Computed values

formula & symmetry & case & theory & remark & result \\
\hline
a 3-atom Ta cluster on β-Si3N4(10-10) with 4.5 NH2 and 4.5 NH per nm² & - & lowest form found, unreacted with the surface & rev-vdW-DF2 & the same calculation in r2SCAN+rVV10 missed its lab check; may include a change of the surface itself; rests on an intact structure that is metastable against reacting with the surface; the flat form isn't level & dissociation energy for loss of one atom as an isolated adatom 4.88 eV \\
diamond-cubic Ge & Fd-3m, cubic & fluorine interstitial paired with substitutional boron, at the measured lattice, charge 0, Cs symmetry, local vibrational mode: the 2nd highest of 4, an asymmetric Ge-B-Ge stretch & hybrid DFT (HSE06) & - & vibrational wavenumber in the harmonic approximation using a cell with 64 sites and a single k point 599 1/cm \\